Computed values

With r2SCAN+rVV10, we obtain for a Hf atom (in a molecule with no bond to the surface; bonded to 4 O) of intact adsorbed Hf(OtBu)4 on NH₂/NH-terminated β-Si₃N₄(0001) with 6.0 NH₂ nm⁻² and 6.0 NH nm⁻² (θ = 0.67 nm⁻²) a shortest Hf–O bond of 1.91 Å, a largest bond length d(Hf–O) of 1.94 Å and a height relative to the topmost heavy atom of the surface before adsorption of 3.8 Å.
Calculations on a surface Hf atom (bonded to 6 O; 1.7 Å below the adsorbate-free surface's top heavy atom) beside adsorbed atomic O on amino-functionalized (001) facet of monoclinic-phase HfO₂, carrying 3.8 NH₂ bridges and 3.8 OH bridges per nm² (θ = 0.95 nm⁻²) with r2SCAN+rVV10 (remark: the surface is metastable, as it has a lower form; at best metastable, as a reacted form is lower; a bond of the surface opens) yield a shortest Hf–O bond of 2.00 Å and a largest bond length d(Hf–O) of 2.23 Å.